Calculated properties

Calculations on triclinic Ta2Nb2Ru5Co in No. 2 with BEEF-vdW (remark: doubtful: it includes the strain energy of another functional's geometry) yield an energy relative to the Cm order with 80% unlike pairs of -0.104 meV/atom.